When a neutral vacancy on the C sublattice (site 1 of 3) in monoclinic ordered Hf0.25Ti0.75MoC2 (P2/m) (32-atom supercell, referenced to the pure elements) is calculated with hybrid DFT (HSE06) (remark: doubtful: it includes the strain energy of another functional's geometry), the formation energy is -0.46 eV.

We ran DFT (LDA) on a neutral Ga-on-Pd antisite defect in hexagonal Ga3PdSr2 (P-6m2) (24-atom supercell, referenced to the pure elements) (remark: doubtful: it includes the strain energy of another functional's geometry) and found that its formation energy is 0.21 eV.

We ran MACE-MPA-0 (machine-learned potential) on a neutral vacancy on the Ge sublattice in trigonal Al6Ge2Pd (P31m) (27-atom supercell, referenced to the pure elements) and found that its formation energy is 0.69 eV.

We ran DFT-PBEsol on a neutral P-on-In antisite defect in monoclinic Ga2InP2Sb (Cm) (36-atom supercell, referenced to the pure elements) (remark: doubtful) and found that its formation energy is 2.02 eV.

When a neutral native Ni interstitial in rhombohedral Cu3Ni3S8 (R-3m) (28-atom supercell, referenced to the pure elements) is calculated with DFT (r2SCAN), the formation energy is -0.02 eV.

We ran DFT-PBEsol on the neutral H interstitial in orthorhombic vanadium pentoxide (Fdd2) (28-atom simulation cell, O-rich chemical potentials) and found that its formation energy is -0.19 eV.

When a neutral vacancy on the Ti sublattice (site 2 of 3) in trigonal As2C2MnTi3 (P3m1) (32-atom supercell, referenced to the pure elements) is calculated with DFT-PBEsol, the formation energy is 5.00 eV.

We ran DFT-PBEsol on a neutral vacancy on the As sublattice (next to 3 Os and 6 Zr) in trigonal AsOsZr (P31m) (27-atom supercell, referenced to the pure elements) and found that its formation energy is 3.50 eV.